Simulation summary

Ga3Mg4SnSr4 [No. 6]
functional: HSE06
calculated bandgap: 0.0 eV

ordered P2Se1.5S1.5 [No. 4]
functional: HSE06+D3
calculated bandgap: 3.0 eV